Calculated properties

An N atom (in C6H17HfN2O; bonded to 2 C and Hf; one of 2 alike) of the adsorbed product of the step O-Hf(NEtMe)3* + H2O → O-Hf(NEtMe)2(OH)* + HNEtMe (earlier: Hf(NEtMe)4 binds at O-H and loses NEtMe as HNEtMe) on amorphous HfO2 with 6.7 OH per nm² (coverage 0.84 per nm²) was studied in PBEsol ΔSCF on r2SCAN+rVV10 geometries (remark: its lab check passed, but had no case like this; one small patch, and a learned potential made the glass; the product may have lower forms), where its N 1s binding energy (referenced to the vacuum level of the adsorbate-free surface, calibrated to one measured line) equals 401.84 eV.
Substitutional Li on the Ga site in beta-gallium(III) oxide (charge -1, spin 1/2, on the Ga site with 4 O at a mean 1.84 Å, about Cs symmetry, nucleus: O with 2 Ga at 1.78 to 1.84 Å and 1 Li at 1.83 Å, 2.94 Å from the atom with the most spin, mean of 2 alike) was studied in PBEsol on HSE06 geometries, where its isotropic hyperfine parameter a for ¹⁷O equals -5.70 MHz, its A_dip(¹⁷O) (A∥ = A_iso + 2A_dip) equals -16.8 MHz, its nuclear quadrupole coupling constant of ¹⁷O equals -4.87 MHz and its site spin magnetisation (Voronoi-cell integration) equals 0.112 electrons.
Within PBEsol on HSE06 geometries, Zn on Al's site next to Zn on Al's site in α-Al2O3 in R-3c (charge 0, spin 1, about Ci symmetry, nucleus: Al with 6 O at 1.84 to 2.00 Å, 1.85 Å from the atom with the most spin, mean of 2 alike) (remark: HSE06, which gave the structure, may spread the hole too far; the isotropic part lacks core polarization) is found to have an a_iso(²⁷Al) of -6.22 MHz and an axial part b of the aluminum-27 hyperfine interaction (A∥ = A_iso + 2b) of 0.37 MHz.
Within r2SCAN+rVV10, the band of the symmetric Mo-O stretch of O bonded to La and Mo (one mode per cell) at the reacting site after the step MoO2Cl2 → MoO2Cl* + Cl* on bare hexagonal La2O3(0001) (1.2 nm² cell) (remark: such values missed their lab check in r2SCAN+rVV10; the product may have lower forms) is found to have a vibrational frequency in the harmonic approximation of 877 cm-1.
the pre-reaction complex of the gas-phase insertion Pt(CH3)2(CO)2 + SiCl2 → Pt(SiCl2CH3)(CH3)(CO)2 (spin multiplicity 1) was studied in ωB97M-V//ωB97X-D3(BJ) (remark: not checked against measurements), where its enthalpy at 298 K with respect to the infinitely separated reactants equals -43.0 kJ/mol.
Within PBE0-D3(BJ) on r2SCAN+rVV10 geometries, one H2O molecule in Na2Si2O5 with an amorphous structure (at one cell's bottleneck, in a ring of 1 Na, 6 Si and 7 O atoms, centred 1.18 Å from the nearest atom of the undisturbed glass, closest contact H to O 1.43 Å) (remark: not checked against measurements; a learned potential made the glass; bonds of the glass change; for the intact gas, which may also react with the glass; one of the path's saddles is unconfirmed, so the barrier may be too low; a lower path may be missing) is found to have an activation energy of permeability (peak of the lowest-barrier path across the glass, gas-phase reference) of 0.24 eV and an Ea for diffusion (highest transition state on the easiest route through the glass vs. the most stable site) of 1.57 eV.
Within r2SCAN+rVV10, planar-constrained hexagonal h-BeO with 4.17% of the cations replaced by Zn (zero stress, one Be46Zn2O48 special quasirandom structure (SQS)) is found to have an average Bader charge of Be of 1.76 e, an average Bader charge of Zn of 1.30 e and an average Bader charge of O of -1.74 e.
Substitutional S on the O site next to substitutional C on the Si site in alpha-quartz silicon dioxide (charge -1, spin 1/2, about C1 symmetry, nucleus: S with 1 Si at 1.97 Å, part of the defect, 3.05 Å from the atom with the most spin) was studied in HSE06 (remark: a lower, rearranged state exists; the isotropic part lacks core polarization), where its smallest-magnitude principal value of the ³³S hyperfine tensor equals 6.89 MHz, its intermediate-magnitude principal value of the ³³S hyperfine tensor equals 6.97 MHz and its ³³S HFC tensor principal component (largest in magnitude) equals 8.53 MHz.
Within PBEsol, the band of the bend of SiH bonded to three Si (2 modes per cell) at the reacting site after the step Ge2H6(g) → Ge2H5* + H* (at the two atoms of one dimer (bare Si and bare Si)) on otherwise H-passivated Si(001)-(2×1) surface (A_cell = 2.4 nm²) (remark: the product may have lower forms) is found to have an intensity-weighted mean harmonic frequency of 587 cm-1.
Within transition-state theory with Eckart tunneling on CCSD(T)//ωB97X-D3(BJ), the protolytic elimination of H2 from SiH2Cl2 + CH3SH to form SiHCl2SCH3 in the gas phase (remark: the same calculation in ωB97M-V missed its lab check on rates) is found to have a log10 of the bimolecular rate constant in cm³/(molecule·s) at 100 °C (high-pressure limit) of -40.0, a log10 of the bimolecular rate constant in cm³/(molecule·s) at 200 °C (high-pressure limit) of -34.7, a log10 of the bimolecular rate constant in cm³/(molecule·s) at 300 °C (high-pressure limit) of -31.1 and a log10 of the bimolecular rate constant in cm³/(molecule·s) at 400 °C (high-pressure limit) of -28.6.
Within r2SCAN, Be on Al's site next to Ti on Al's site in wurtzite AlN in P63mc (in its lowest form at each charge) (remark: not checked against measurements) is found to have a lowest eigenvalue of the elastic dipole tensor in charge state 0 (positive for lattice expansion) of -4.1 eV, an intermediate eigenvalue of the elastic dipole tensor in charge state 0 (positive for lattice expansion) of -1.6 eV and a P1 in the 0 charge state (elastic dipole principal values ordered P1 ≥ P2 ≥ P3, positive for dilatation of the crystal) of -0.9 eV.
the reaction Ru(C2H5)Cp(CO)2* → RuCp(CO)2* + C2H5* on Ru(10-15) precovered with 4.1 C2H5 per nm² (lateral cell area: 1.69 nm²) was studied in r2SCAN+rVV10//rev-vdW-DF2 (remark: the same calculation in rev-vdW-DF2 missed its lab check on clean surfaces' barriers; any barrier to entering the layer is left out), where its transition-state energy relative to the gas-phase reactant equals -1.79 eV.
Substitutional Pd on the In site in indium(III) phosphide (energetically preferred configuration in each charge state) was studied in DD-r2SCAN (remark: the spin is unsure), where its minimum principal component of the elastic dipole tensor, charge state -1, Fermi level at the valence band maximum (positive for expansion) equals -8.2 eV, its intermediate principal value of the elastic dipole tensor (positive = expansive) for charge state -1, Fermi level at the VBM equals -7.4 eV and its maximum principal elastic dipole, charge -1, EF − E_VBM = 0 (positive for expansion) equals -1.2 eV.
An O atom (bonded to 3 Ga; 3.38 Å from the defect) at an O vacancy (charge +2; the missing O was bonded to 1 In and 2 Ga; nearest metals Ga at 2.0 Å, Ga at 2.3 Å, In at 2.5 Å, Ga at 2.9 Å and Ga at 3.1 Å) in amorphous In-Ga oxide (In:Ga = 1:2) was studied in LAK on r2SCAN geometries (remark: such values missed their lab check; a learned potential made the glass), where its nuclear quadrupole coupling constant C_Q of ¹⁷O equals 5.09 MHz.
Within LAK on r2SCAN geometries, an In atom (bonded to 5 O; 3.90 Å from the defect) at an O vacancy holding two H (charge +2; as one H on metal and a hydroxyl; the missing O was bonded to 3 In and 1 Zn; nearest metals In at 2.1 Å, In at 2.3 Å, Zn at 2.3 Å, In at 2.6 Å and Ga at 3.3 Å) in amorphous In-Ga-Zn oxide (In:Ga:Zn = 4:1:1) (remark: such values missed their lab check, which had only other elements; a learned potential made the glass) is found to have a ¹¹⁵In NMR quadrupolar coupling parameter C_Q of -178 MHz.
Within r2SCAN-D4//ωB97X-D3(BJ), the gas-phase ligand exchange Ni(CH2CHCH2)Cp + Al(C2H5)3 → Ni(C2H5)Cp + Al(CH2CHCH2)(C2H5)2 (remark: not checked against measurements; spin-contaminated) is found to have a TS enthalpy at 298 K relative to separated reactants (singlet pathway, step 2 of 2) of 88.7 kJ/mol.
Li on Zn's site next to Na on Zn's site in wurtzite ZnO in P63mc (charge -1, spin 1/2, about C1 symmetry, nucleus: Zn with 4 O at 1.95 to 1.99 Å, 4.7 Å from the atom with the most spin) was studied in HSE06 (remark: the isotropic part lacks core polarization), where its ⁶⁷Zn principal hyperfine coupling constant (smallest in magnitude) equals -0.61 MHz, its ⁶⁷Zn HFC tensor eigenvalue of intermediate magnitude equals -2.78 MHz and its ⁶⁷Zn HFC tensor eigenvalue of greatest magnitude equals -3.07 MHz.
An In atom (with a share of the trapped electrons; neighbours O at 2.21, 2.24 and 2.31 Å; nearest metal Zn at 2.84 Å; 2.73 Å from the defect) at interstitial H (charge -1; as a hydroxyl; nearest metals Zn at 2.3 Å, Zn at 2.4 Å, Zn at 2.4 Å, In at 2.7 Å and Zn at 2.8 Å) in amorphous In-Zn oxide (In:Zn = 1:3) was studied in r2SCAN (remark: such values missed their lab check, which had only other elements; a learned potential made the glass; it may ionize in a larger cell; metals trap two of the electrons, and in HSE06 such forms are almost never as stable as charge +1; includes a lasting rearrangement of the glass), where its ¹¹⁵In NMR quadrupolar coupling parameter C_Q equals 318 MHz and its electric field gradient asymmetry parameter equals 0.51.
Within RPBE, tetragonal titania in P42/mnm (rutile-type, [100] uniaxial tension, all other stress components relaxed) (remark: not checked against measurements; in r2SCAN an instability sets in before the peak) is found to have a nominal tensile strain at the stress maximum of 25 %.
Within LDA, (Mg, Hf)-codoped wurtzite AlN (25% and 25% of cation sites, respectively) with the dopants ordered into continuous columns parallel to c (Al24Mg12Hf12N48 periodic cell, no epitaxial constraint, relaxed lattice, free of domain walls) (remark: not checked against measurements) is found to have a stiffness tensor element c11 of 289 GPa, a stiffness tensor element c12 of 154 GPa, a stiffness tensor element c13 of 128 GPa, a stiffness tensor element c33 of 183 GPa and a stiffness tensor element c44 of 105 GPa.
Within r2SCAN+rVV10, Ru(EtCp)2 adsorbed on Ge(100)-(2×1), with one OH and one H on each dimer, and every OH on the same side of the row (non-dissociative adsorption, θ = 0.78 nm⁻²) (remark: not checked against measurements) is found to have an adsorption energy E_ads (negative = exothermic) of -0.86 eV.
ethanol on bare TiC(100) (non-dissociative adsorption, θ = 0.82 nm⁻²) was studied in r2SCAN+rVV10, where its shortest O-Ti bond length between adsorbate and surface equals 2.24 angstrom and its largest-magnitude change in C-O bond length on adsorption (signed) equals 0.015 angstrom.
Within RPBE ΔSCF on r2SCAN+rVV10 geometries, a C atom (in C6H5CoO; bonded to O and Co) of the adsorbed product of the step CoCp(CO)2 → Co(C5H5)(CO)* + CO* on bare Al(111) (coverage 0.91 per nm²) (remark: not checked against measurements; the product may have lower forms) is found to have a C 1s binding energy plus the adsorbate-free surface's work function, minus the 1s binding energy of C bonded to O and Co in gas-phase CoCp(CO)2 of -2.37 eV.
Within harmonic transition-state theory on RPBE//rev-vdW-DF2, the reaction (CH3)3CNH2* → (CH3)3CNH* + H* on Mo(110) precovered with 3.6 N(CH3)2 per nm² (1.12 nm² cell) (remark: the layer rearranges into a higher form than its reference, and a lower one may exist; may be too fast, as any rise to the separated fragments isn't counted) is found to have a log10(sr) at 300 °C, with sr the reactive sticking coefficient without blocking by the layer of -26.9.
Within r2SCAN, oxygen-vacancy–fluorine complex near the interface of an amorphous ZrO2 film on amorphous Al2O3 (0.1 Å into the a-Al2O3 from interface 1) (remark: one site in one model; the defect moves or rebonds away from this site; includes a wider rearrangement of the stack; not checked against measurements) is found to have a dissociation energy for release of a free F atom, defect charge q = +1 in both initial and final states of 5.84 eV.
The band of the antisymmetric N-C stretch of CH3 bonded to N (one mode per cell) at the reacting site after the step SiMe3(NMe2) → SiMe3* + NMe2* on bare MgO(100) (1.4 nm² cell) was studied in r2SCAN+rVV10 (remark: such values missed their lab check in r2SCAN+rVV10; the product may have lower forms), where its vibrational frequency in the harmonic approximation equals 1153 cm-1 and its harmonic wavenumber after deuteration (H → D) equals 1154 cm-1.
an additional N atom in a-Ta50N32O18 (most favorable site in a single supercell, 1.98, 2.01, 2.10 and 2.16 Å from nearby Ta atoms, zero-point energy not included) was studied in r2SCAN (remark: not checked against measurements; a site's energy may be too low, if the glass itself settled; a most stable site has a host atom moved to another place, and a lower one may have been missed; a learned potential made the glass), where its energy change per atom on dissolving from N2 gas into the most stable site equals -2.32 eV.
the oxidation of the In–N bond in the InN cluster model InCl2(H2O)-NH2 by Br2 in aqueous solution (3 additional explicit water molecules, 1 M etchant, stepwise oxidation) was studied in r2SCAN-D4/SMD//B3LYP-D4 (remark: this method missed its lab check; the change with temperature is unreliable; rough, as its top isn't a saddle; the metal has fewer neighbors than in many solids, so may react far more easily than its film; the metal may hold too few waters; ωB97M-V's barriers on metals are below measured ones), where its log10 of the pseudo-first-order Eyring rate constant per bond in s⁻¹ at 80 °C and 1 mol/L etchant equals 1.1.
Within TASK on r2SCAN geometries, GaAlAs2 (P-4m2) at a substitutional Cd doping level of 1.4×10²¹/cm³ (12.5% of Ga positions) (ordered-alloy model without spin-orbit coupling, periodic arrangement of neutral dopant atoms, undoped bulk r2SCAN cell dimensions) (remark: not checked against measurements) is found to have an energy of the lowest split conduction-band-edge level in the doped crystal relative to the undoped edge of 0.072 eV, a spectral weight of the lowest CBM-derived level of 49 %, a change in energy on doping of the second-lowest level arising from the conduction band edge splitting of 0.368 eV and a spectral weight of the second-lowest sublevel of the split CBM of 41 %.
a shorted MIM structure with VN(001) plates and a (001)-oriented P4mm PbTiO3 insulator (16 cation planes thick, ending in TiO2 below and PbO above, rock-salt VN strained to fit the film, abrupt single-domain model, polarized toward the top interface) was studied in LDA on r2SCAN+rVV10 geometries (remark: the same calculation in HSE06 missed its lab check; the electrode is strained by up to 5.3%; sensitive to spin; carriers spilled into the film in r2SCAN+rVV10, so barriers and fields reflect a pinned band edge, not the interface; electrons in the film probably pin an interface's barrier), where its electron SBH at the interface on the tail side of the polarization vector equals 0.02 eV, its n-type SBH (polarization into the interface) equals -0.13 eV, its hole Schottky barrier height with polarization pointing away from the interface equals 1.62 eV and its hole SBH at the interface on the head side of the polarization vector equals 1.77 eV.
The band of the twist of NH2 bonded to two Si (mixed with the Mo-N stretch of N bonded to Mo and Si; Si-N stretch of N bonded to Mo and Si; one mode per cell) at the reacting site after the step N-MoF5* + N2H4 → N-MoF4(NHNH2)* + HF (earlier: MoF6 binds at N-H and loses F as HF; one surface proton had also moved) on β-Si3N4(0001) with 6.0 NH2/nm² and 6.0 NH/nm² (A_cell = 1.5 nm²) was studied in rev-vdW-DF2 (remark: not checked against measurements; the product may have lower forms), where its out-of-plane IR intensity per cell equals 13 km/mol.
In at the Σ11 (113)[1-10] symmetric tilt grain boundary in fcc Rh (substituting for Rh 1.3 Å from the boundary plane, one solute atom per 0.84 nm²) was studied in r2SCAN (remark: this method missed its lab check), where its E_seg vs. substitutional solute in bulk Rh (E_seg < 0: segregation favored) equals -0.19 eV.